DFT results

| Crystal | Case | Functional | Average Mg–N(amino) bond distance [Å] | Mean Mg–O(hydroxo) distance [Å] | Mean Mg–O(H2O) bond length [Å] | Count of donated hydrogen bonds to outer-sphere water | no. of H-bonds accepted from outer H₂O |
|---|---|---|---|---|---|---|---|
| monocation [Mg(NH₂OH)(OH)(H₂O)₄]⁺ in water solution | octahedral, singlet, ligand bound by 1 amine N, protonated at O on N; ligand, in any protonation state: hydroxylamine | B3LYP-D4/C-PCM with 12 explicit outer waters | 2.251 | 2.039 | 2.117 | 8 | 4 |